Calculated properties

nickel oxide Ni2O3 in R-3c; r2SCAN+U; magnetization M: 0.40 Bohr magnetons per atom
Sc2SiSe in Cmcm; r2SCAN meta-GGA; magnetization M: 0.00 Bohr magnetons per atom
KPtN in P42/mmc; r2SCAN meta-GGA; magnetization M: 0.00 Bohr magnetons per atom
strontium scandium oxide Sr3Sc2O6 in R-3c; r2SCAN+rVV10; magnetization M: 0.00 Bohr magnetons per atom
TiTa2Se4 in C2/m; r2SCAN meta-GGA (remark: the magnetic order is undecided); magnetization M: 0.19 Bohr magnetons per atom
potassium vanadium oxide K2V3O8 in P-1; r2SCAN+U (remark: the magnetic order is undecided); magnetization M: 0.08 Bohr magnetons per atom
CaYRuH6 in F-43m; r2SCAN meta-GGA; magnetization M: 0.00 Bohr magnetons per atom
scandium indium rhodium fluoride Sc8In7RhF48 in R-3; r2SCAN meta-GGA; magnetization M: 0.00 Bohr magnetons per atom
yttrium gallium silicide Y2GaSi in Amm2; r2SCAN meta-GGA; magnetization M: 0.00 Bohr magnetons per atom
Ca3Bi4 in Cmcm; r2SCAN+rVV10; magnetization M: 0.00 Bohr magnetons per atom
MnPt5Ga intermetallic in P4/mmm; r2SCAN meta-GGA; magnetization M: 0.61 Bohr magnetons per atom
potassium yttrium cadmium selenide KYCdSe3 in Cmcm; HSE06+D3; magnetization M: 0.00 Bohr magnetons per atom
ordered Sr0.5Ca0.5TiO3 in Pmc21; r2SCAN meta-GGA; magnetization M: 0.00 Bohr magnetons per atom
potassium thallium gadolinium iodide K2TlGdI6 in C2; r2SCAN meta-GGA (remark: the magnetic order is undecided); magnetization M: 0.70 Bohr magnetons per atom
Li3BN2 in P42/mnm; r2SCAN meta-GGA; magnetization M: 0.00 Bohr magnetons per atom
Ag3Mn(IO3)6 in P-1; r2SCAN meta-GGA (remark: the magnetic order is undecided); magnetization M: 0.14 Bohr magnetons per atom
Sc2In3 intermetallic in P4/m; r2SCAN meta-GGA (remark: the magnetic order is undecided); magnetization M: 0.07 Bohr magnetons per atom
orthorhombic perovskite ErAlO3; HSE06 hybrid DFT (remark: 4f moments left out); magnetization M: 0.00 Bohr magnetons per atom
BaAu2 intermetallic in P6/mmm; r2SCAN meta-GGA; magnetization M: 0.00 Bohr magnetons per atom
Zn3In2F8 in C2/m; r2SCAN+rVV10; magnetization M: 0.00 Bohr magnetons per atom
lanthanum gadolinium niobium oxide LaGd7Nb8O32 in C2; r2SCAN meta-GGA (remark: the magnetic order is undecided); magnetization M: 0.15 Bohr magnetons per atom
copper beryllium selenide CuBe35Se36 in Cm; r2SCAN meta-GGA; magnetization M: 0.00 Bohr magnetons per atom
CdAlBO4 in I-4; r2SCAN+rVV10; magnetization M: 0.00 Bohr magnetons per atom
Y2GaCrO6 in P21/c; r2SCAN meta-GGA; magnetization M: 0.30 Bohr magnetons per atom